Calculated properties

We ran HSE06 on Ca7Bi3O2 (I4/mmm) (+0.8% biaxial strain in the (001) plane) and found that its density of states within about 0.4 eV of the Fermi level is 0.340 states/eV per atom, its energy relative to the unstrained cell is 0.838 meV/atom and its mean in-plane stress, positive in tension is 0.618 GPa. We ran GGA-PBEsol on VW₄Ge₃ (I4/mcm) (remark: doubtful: the average over energy may be far from the value at the Fermi level itself, and can even change the other way) and found that its density of states within about 0.4 eV of the Fermi level is 0.541 states/eV per atom.